Computed values

Formula, Method, Remark, Adatom-surface atom exchange rate per path at 25 °C [s⁻¹], Adatom-surface atom exchange rate per path at 100 °C [s⁻¹], Adatom-surface atom exchange rate per path at 250 °C [s⁻¹], Adatom-surface atom exchange rate per path at 400 °C [s⁻¹]
a single Co adatom on one layer of pseudomorphic Zn on Cu(100), transition-state theory on RPBE with r²SCAN+rVV10's prefactor, "not checked against measurements; a lower site may have been missed; the adatom is metastable, as it's lower once it enters or rearranges the surface; the adatom is partly embedded, or the surface buckles under it; the added element's arrangement is assumed; the prefactor is assumed, and may be tenfold off", 710000, 1.6e+07, 5.3e+08, 3.8e+09
single Mo adatom on the Al_0.75W_0.25 top layer of Al(111), transition-state theory on r²SCAN+rVV10, "not checked against measurements; a lower route may have been missed; the adatom is partly embedded, or the surface buckles under it; the added element's arrangement is assumed; the prefactor is assumed, and may be tenfold off", 0.026, 22, 49000, 3.5e+06